DFT results

reduced-density amorphous InGaZnO$_{4}$ (ρ = 4.75 g cm⁻³), O atom (bonded to 2 Ga and 1 Zn; 2.89 Å from the defect) at an O vacancy holding one H (charge +1; as H on metal; the missing O was bonded to 2 In and 1 Ga; nearest metals Ga at 1.7 Å, In at 2.1 Å, Zn at 3.3 Å, In at 3.4 Å and In at 3.6 Å) by DFT (r2SCAN) (remark: such values missed their lab check; a learned potential made the glass; includes a lasting rearrangement of the glass) → nuclear quadrupole coupling constant C_Q of ¹⁷O 4.32 MHz, EFG asymmetry parameter η 0.54